La3Pd7Cu2 [R-3m] | r²SCAN | enthalpy of formation -0.68 eV/atom